First-principles data

1. SiCl4 on Si-terminated Mo3Si(110) with 17.7 Mo atoms per nm² preadsorbed, lateral cell area: 1.35 nm²: rev-vdW-DF2 (remark: an adsorbed state may be short-lived; it may split as it lands) minimum adsorbate–surface Cl–Mo distance 2.56 Å, r_max(Cl–Si), adsorbate-internal bonds 2.12 Å